Simulation summary

Task: estimate the r2SCAN result for Hf on Al's site next to Y on Al's site in alpha-Al2O3 (space group R-3c) (charge +1, atom: Y with 9 O at 2.05 to 2.96 Å, part of the defect).
Answer: net Bader charge on Y in the ground state 2.16 e

Task: estimate the r2SCAN+rVV10//rev-vdW-DF2 result for AlCl₃* → AlCl₂* + Cl* over Al-terminated Al₃Ta(110) in the presence of 8.6 CH₃ per nm² (1.4 nm² cell) (remark: the same calculation in rev-vdW-DF2 missed its lab check on clean surfaces' barriers; the layer has a lower arrangement that the search missed; no saddle was found on the path; it binds differently on the clean surface).
Answer: change in peak energy of the proposed reaction pathway from the clean surface, both referenced to the gas phase 2.43 eV

Task: estimate the RPBE result for rhodium aluminide (space group Pm3̄m, cubic) (in shear on (110) along [1-11], other stresses relaxed) (remark: the same calculation in r2SCAN missed its lab check).
Answer: theoretical shear strength at the first true-stress peak 12.1 GPa

Q: What does HSE06 give for a Si dangling bond (backed by three N) with added S near the interface of Si3N4 on the polar faces of GaN (1.0 Å into the amorphous Si3N4 from interface 2, the N face, (000-1), of GaN against Si3N4) (remark: one site in one model; the site was built around H, so may be tight; a lower structure may be missing; not checked against measurements)?
A: The S binding energy at fixed charge state q = 0 (free-atom reference, positive = bound) is 3.07 eV.

Task: estimate the r2SCAN+rVV10 result for Sc/P co-doped orthorhombic Pbcn HfO₂ with 6.25% Sc and 6.25% P on the cation sites (stress-free, one quasi-random Hf28Sc2P2O64 cell).
Answer: mean Bader net atomic charge on scandium 2.14 e, mean Bader net atomic charge on hafnium 2.73 e, mean Bader net atomic charge on phosphorus 3.70 e and mean Bader net atomic charge on oxygen -1.38 e

Q: What does HSE06 on r2SCAN geometries give for an O atom (bonded to 1 Ga and 2 Zn; 2.95 Å from the defect) at an O vacancy (charge +2; the missing O was bonded to 1 Ga and 3 Zn; nearest metals Ga at 1.8 Å, Zn at 2.2 Å, Zn at 2.3 Å, Zn at 2.3 Å and Zn at 3.1 Å) in amorphous Ga-Zn oxide (Ga:Zn = 1:2) (remark: such values missed their lab check; a learned potential made the glass)?
A: The C_Q(¹⁷O) is 6.18 MHz.

Task: estimate the r2SCAN result for an In atom (bonded to 5 O; 3.22 Å from the defect) at interstitial H (charge +1; as a hydroxyl; nearest metals Zn at 2.3 Å, In at 2.6 Å, In at 2.7 Å, In at 2.7 Å and In at 2.8 Å) in amorphous InZnO_x (In/Zn = 2/1) (remark: not checked against measurements; a learned potential made the glass; the structure isn't a minimum in HSE06; without the cell's charged background, about 0.2 eV higher per unit of positive charge; with the core hole its sign may differ).
Answer: In 1s binding energy shift in the initial-state approximation, relative to the In mean in the pristine film 0.34 eV and initial-state contribution to the In 1s binding energy shift, referenced to the same atom with no defect present 0.11 eV

Task: estimate the DD-r2SCAN result for a defect pair of a Ga vacancy and a Zn antisite on the Ga site in IGZO (space group P2/m, monoclinic) (with its cations ordered, net spin 1 μB at charge -1 and 0 μB at charge -2) (remark: one charge is never the lowest (negative U); the spin is unsure; the pair isn't bound at some charges; such values missed their lab check).
Answer: Franck–Condon relaxation energy in charge state -1 after a vertical transition from charge state -2 1.69 eV and Franck–Condon relaxation energy in charge state -2 after a vertical transition from charge state -1 1.64 eV

Q: What does HSE06-D3(BJ)//r2SCAN+rVV10 give for the etch step (*N)2(*NH)Si(OCH3) + HF(g) → (*N)2SiF(OCH3)···*NH2 (HF adding across the Si-N back bond (to *NH)) on (0001) surface of β-Si₃N₄ terminated by NH₂ (6.0 nm⁻²) and NH (6.0 nm⁻²) (1.50 nm² cell) (remark: not checked against measurements)?
A: The adsorption energy ΔE_ads of the unreacted species (more negative = more strongly bound) is -0.76 eV.

Q: What does r2SCAN+rVV10 give for Ca-doped polar orthorhombic HfO₂ (Pca2₁) with Ca on 6.25% of cation sites and charge-compensating vacancies on 3.12% of O sites ((111) film at -2% biaxial strain, one quasi-random Hf30Ca2O62 cell, uniform polarization reversal with oxygen crossing the cation planes, through Pbcm)?
A: The anion switching displacement relative to the cations (mean) is 0.670 Å and the effective charge of an anion over its travel is -2.00 e.

Q: What does PBEsol on HSE06 geometries give for a defect pair of substitutional W on the Hf site and substitutional La on the Zr site in ordered Hf₀.₅Zr₀.₅O₂ (space group Pc, monoclinic) (polar orthorhombic phase, Hf and Zr in alternate (001) planes, charge -1, spin 1, about C1 symmetry)?
A: The total hafnium spin population is 0.05 electrons, the total lanthanum spin population is 0.01 electrons, the total oxygen spin population is 0.49 electrons, the total tungsten spin population is 1.35 electrons and the total zirconium spin population is 0.10 electrons.

Task: estimate the PBEsol ΔSCF on r2SCAN+rVV10 geometries result for a surface Ga atom (bonded to 3 As, and to N of the adsorbate; 0.3 Å below the adsorbate-free surface's top heavy atom; one of 2 alike) beside intact adsorbed Hf(NMe2)4 on bare GaAs(110) (coverage 0.74 per nm²) (remark: its lab check passed, but had no case like this).
Answer: Ga 2p3/2 core-level shift with respect to the substrate line -0.01 eV

Q: What does RPBE//rev-vdW-DF2 give for SiCl₄* on Mo₃Si(110) (Si-terminated) with 14.8 F per nm² pre-adsorbed (1.35 nm² cell) (remark: the same calculation in rev-vdW-DF2 missed its lab check on clean surfaces; the surface itself rearranges; the layer has a lower arrangement that the search missed; may include a further rebuilding of the surface)?
A: The energy of adsorption (negative = exothermic) is 0.21 eV and the E_ads − E_ads(clean surface), positive if weaker is -0.09 eV.

Q: What does BEEF-vdW on rev-vdW-DF2 geometries give for an ordered monolayer of the sulfonic acid C6H6O3S (R-SO3H → RSO3* + ½ H2, R = phenyl) on bare Rh(111) substrate (remark: not checked against measurements; a small difference, which magnifies errors)?
A: The energy change per molecule added on taking the packing density from 3.22 to 4.02 per nm² (negative if energy is released) is -1.7 eV and the energy change per molecule added on taking the packing density from 4.02 to 4.60 per nm² (negative if energy is released) is 0.8 eV.

Q: What does r2SCAN+rVV10//rev-vdW-DF2 give for the reaction MoCp2Cl2* → MoCpCl2* + (Cp)* on Mo(110) precovered with 9.1 NH per nm² (1.75 nm² cell) (remark: the same calculation in rev-vdW-DF2 missed its lab check on clean surfaces' barriers; the layer rearranges into a higher form than its reference, and a lower one may exist; an adsorbed state may be short-lived; the layer has a lower arrangement that the search missed; only an estimate, as no saddle converged)?
A: The activation energy (Ea) relative to the adsorbed reactant state is 0.46 eV.

Q: What does HSE06 on r2SCAN geometries give for an In atom (bonded to 5 O and 1 H; to 5 O without the defect; 2.05 Å from the defect) at an O vacancy holding one H (charge +1; as H on metal; the missing O was bonded to 1 In and 2 Ga; nearest metals Ga at 1.8 Å, Ga at 1.9 Å, In at 2.1 Å, Ga at 3.0 Å and Ga at 3.3 Å) in amorphous InGaO_x (In/Ga = 1/2) (remark: such values missed their lab check, which had only other elements; a learned potential made the glass)?
A: The nuclear quadrupole interaction constant C_Q(¹¹⁵In) is 290 MHz.

Q: What does LAK ΔSCF on r2SCAN geometries give for a hydroxyl's O at interstitial H (charge +1) in a-InGaZnO (In:Ga:Zn = 4:1:1) (remark: a learned potential made the glass; some sites aren't minima in HSE06; some sites include a lasting rearrangement of the glass)?
A: The site-to-site variation (1σ) in the O 1s core-level shift across 30 sites is 0.42 eV.

Task: estimate the G₀W₀@r2SCAN + r2SCAN relaxation energies result for substitutional vanadium on the Ga site in corundum-type gallium(III) oxide (remark: less sure for a partly filled d or f shell; the host's gap may be too narrow; not converged with the cell's size; not checked against measurements).
Answer: E(+2/+1) - E_VBM 2.28 eV

Q: What does rev-vdW-DF2 give for an ordered monolayer of the carboxylic acid C12H24O2 (R-COOH → RCOO* + H*, R = undecyl, H* on a surface anion) on bare rutile TiO2(110) (3.49 molecules per nm², 2 per cell) (remark: this kind of calculation missed its lab check; sensitive to the slab's thickness; such tilts were far too large)?
A: The mean θ_tilt (tail axis to surface normal) is 50 °.

Task: estimate the rev-vdW-DF2 result for the reaction Ru(C6H6)(chd)* → Ru(cyclo[CH2CHCHCHCHCH])(C6H6)* + H* on Al-terminated RuAl(100) precovered with 22.3 Ru per nm² (1.61 nm² cell, chd: 1,3-cyclohexadiene) (remark: this method missed its lab check on clean surfaces' barriers; the barrier may be far too high, as the path may not begin at the reactant's lowest pose; the saddle has no imaginary mode on a rigid slab; the program warned about an electronic state; the search may have missed a lower arrangement of the layer; DFT didn't follow the whole path).
Answer: apparent activation energy relative to the gas-phase reactant -5.42 eV

Q: What does ωB97X-D3(BJ) give for the post-reaction complex of the abstraction TaI₅ + GeH₃ → TaI₄ + GeH₃I in the gas phase (doublet)?
A: The scissile Ta–I bond distance is 2.91 Å, the Mayer bond order (MBO) of the Ta–I bond cleaved during the reaction is 0.48, the germanium–iodine distance for the bond that the reaction forms is 2.52 Å and the Ge–I Mayer BO (bond made in the reaction) is 0.92.

Task: estimate the PBE0-D3(BJ)//ωB97X-D3(BJ) result for the gas-phase protolysis Hf(CH3O)3F + CH3OH → Hf(CH3O)4 + HF (remark: the same calculation in ωB97M-V missed its lab check on activation energies; the saddle lies below the separated products).
Answer: activation enthalpy at 298 K relative to the separated reactants on the singlet surface 2.0 kJ mol⁻¹

Q: What does RPBE on rescaled r2SCAN geometries give for bromine trapped by the silicon vacancy in vanadium disilicide (space group P6₂22, hexagonal) (Br next to 5 V and 9 Si, including the vacancy's formation, Br taken from Br2 gas, removed Si referred to the pure element) (remark: not checked against measurements)?
A: The dissolution energy neglecting zero-point vibrations is 3.72 eV and the energy of dissolution (r2SCAN ZPVE included) is 3.75 eV.

Q: What does TASK give for F on N's site with added H near the interface of Al2O3 on GaN(0001) (0.4 Å into the GaN from interface 1, the Ga face, (0001), of GaN against Al2O3) (remark: one site in one model; a metastable level in HSE06; includes a wider rearrangement of the stack; the same calculation in HSE06 missed its lab check)?
A: The defect transition level (0/-1) above EV of GaN is 2.16 eV.